{"formula": "La3Ni2Sn2", "sg": "Immm, #71", "case": "119Sn Mössbauer spectrum", "xc": "r2SCAN", "Sn Mössbauer shift δ (w.r.t. CaSnO3 or SnO2) [mm/s]": 1.83, "QS(Sn) [mm/s]": 0.66, "electric field gradient (EFG) Vzz at tin nuclei [×10²¹ V/m²]": -7.90, "Sn quadrupolar asymmetry parameter ηQ": 0.28}
{"formula": "La3Ni2PdSn3", "sg": "P-62m", "case": "119Sn Mössbauer spectrum", "xc": "r2SCAN", "Sn Mössbauer shift δ (w.r.t. CaSnO3 or SnO2) [mm/s]": 1.83, "QS(Sn) [mm/s]": -0.89, "electric field gradient (EFG) Vzz at tin nuclei [×10²¹ V/m²]": 10.7, "Sn quadrupolar asymmetry parameter ηQ": 0.06}
{"formula": "Ca2Sn2As3", "sg": "C2/m, #12", "case": "119Sn Mössbauer spectrum", "xc": "r2SCAN+rVV10", "Sn Mössbauer shift δ (w.r.t. CaSnO3 or SnO2) [mm/s]": 2.23, "QS(Sn) [mm/s]": 0.54, "electric field gradient (EFG) Vzz at tin nuclei [×10²¹ V/m²]": -6.55, "Sn quadrupolar asymmetry parameter ηQ": 0.04}
{"formula": "Na2RaSn", "sg": "Pmmn, #59", "case": "119Sn Mössbauer spectrum", "xc": "r2SCAN", "Sn Mössbauer shift δ (w.r.t. CaSnO3 or SnO2) [mm/s]": 1.96, "QS(Sn) [mm/s]": -0.49, "electric field gradient (EFG) Vzz at tin nuclei [×10²¹ V/m²]": 5.88, "Sn quadrupolar asymmetry parameter ηQ": 0.09}
{"formula": "La2Rh4SnSb3", "sg": "P-4m2, #115", "case": "119Sn Mössbauer spectrum", "xc": "r2SCAN", "Sn Mössbauer shift δ (w.r.t. CaSnO3 or SnO2) [mm/s]": 1.67, "QS(Sn) [mm/s]": 1.11, "electric field gradient (EFG) Vzz at tin nuclei [×10²¹ V/m²]": -13.4, "Sn quadrupolar asymmetry parameter ηQ": 0.00}
{"formula": "Rb2SnGe3O9", "sg": "P6_3/m, #176", "case": "119Sn Mössbauer spectrum", "xc": "r2SCAN", "Sn Mössbauer shift δ (w.r.t. CaSnO3 or SnO2) [mm/s]": -0.12, "QS(Sn) [mm/s]": 0.17, "electric field gradient (EFG) Vzz at tin nuclei [×10²¹ V/m²]": -1.99, "Sn quadrupolar asymmetry parameter ηQ": 0.00}
{"formula": "CoIrSn4", "sg": "P4/mmm, #123", "case": "119Sn Mössbauer spectrum", "xc": "r2SCAN", "Sn Mössbauer shift δ (w.r.t. CaSnO3 or SnO2) [mm/s]": 1.74, "QS(Sn) [mm/s]": -0.23, "electric field gradient (EFG) Vzz at tin nuclei [×10²¹ V/m²]": 2.64, "Sn quadrupolar asymmetry parameter ηQ": 0.63}
{"formula": "tusionite (MnSn(BO3)2)", "case": "119Sn Mössbauer spectrum", "xc": "r2SCAN", "Sn Mössbauer shift δ (w.r.t. CaSnO3 or SnO2) [mm/s]": 0.04, "QS(Sn) [mm/s]": 0.14, "electric field gradient (EFG) Vzz at tin nuclei [×10²¹ V/m²]": -1.69, "Sn quadrupolar asymmetry parameter ηQ": 0.00}
{"formula": "SrPdAgSn2", "sg": "I-4m2, #119", "case": "119Sn Mössbauer spectrum", "xc": "r2SCAN", "Sn Mössbauer shift δ (w.r.t. CaSnO3 or SnO2) [mm/s]": 1.91, "QS(Sn) [mm/s]": -0.79, "electric field gradient (EFG) Vzz at tin nuclei [×10²¹ V/m²]": 9.52, "Sn quadrupolar asymmetry parameter ηQ": 0.12}
{"formula": "Sr2Au2Sn", "sg": "Immm, #71", "case": "119Sn Mössbauer spectrum", "xc": "r2SCAN", "Sn Mössbauer shift δ (w.r.t. CaSnO3 or SnO2) [mm/s]": 1.96, "QS(Sn) [mm/s]": 1.10, "electric field gradient (EFG) Vzz at tin nuclei [×10²¹ V/m²]": -13.3, "Sn quadrupolar asymmetry parameter ηQ": 0.16}
{"formula": "La5ZnSn3", "sg": "P6_3/mcm, #193", "case": "119Sn Mössbauer spectrum", "xc": "r2SCAN", "Sn Mössbauer shift δ (w.r.t. CaSnO3 or SnO2) [mm/s]": 1.91, "QS(Sn) [mm/s]": 0.60, "electric field gradient (EFG) Vzz at tin nuclei [×10²¹ V/m²]": -6.78, "Sn quadrupolar asymmetry parameter ηQ": 0.66}
{"formula": "La2Ni4SnP3", "sg": "P-4m2", "case": "119Sn Mössbauer spectrum", "xc": "r2SCAN", "Sn Mössbauer shift δ (w.r.t. CaSnO3 or SnO2) [mm/s]": 1.96, "QS(Sn) [mm/s]": 2.16, "electric field gradient (EFG) Vzz at tin nuclei [×10²¹ V/m²]": -26.1, "Sn quadrupolar asymmetry parameter ηQ": 0.00}
{"formula": "Nb6MnSn", "sg": "Pm-3, #200", "case": "119Sn Mössbauer spectrum", "xc": "r2SCAN", "Sn Mössbauer shift δ (w.r.t. CaSnO3 or SnO2) [mm/s]": 1.45, "QS(Sn) [mm/s]": 0.00}
{"formula": "Ag4AlSn", "sg": "P4/mmm, #123", "case": "119Sn Mössbauer spectrum", "xc": "r2SCAN", "Sn Mössbauer shift δ (w.r.t. CaSnO3 or SnO2) [mm/s]": 2.51, "QS(Sn) [mm/s]": 0.26, "electric field gradient (EFG) Vzz at tin nuclei [×10²¹ V/m²]": -3.14, "Sn quadrupolar asymmetry parameter ηQ": 0.00}
{"formula": "Ag2Zn2Sn", "sg": "P4/mbm, #127", "case": "119Sn Mössbauer spectrum", "xc": "r2SCAN", "Sn Mössbauer shift δ (w.r.t. CaSnO3 or SnO2) [mm/s]": 2.87, "QS(Sn) [mm/s]": 0.78, "electric field gradient (EFG) Vzz at tin nuclei [×10²¹ V/m²]": -9.45, "Sn quadrupolar asymmetry parameter ηQ": 0.00}
{"formula": "CaNiSn2", "sg": "Cmcm, #63", "case": "119Sn Mössbauer spectrum", "xc": "r2SCAN", "Sn Mössbauer shift δ (w.r.t. CaSnO3 or SnO2) [mm/s]": 2.00, "QS(Sn) [mm/s]": -1.10, "electric field gradient (EFG) Vzz at tin nuclei [×10²¹ V/m²]": 13.0, "Sn quadrupolar asymmetry parameter ηQ": 0.41}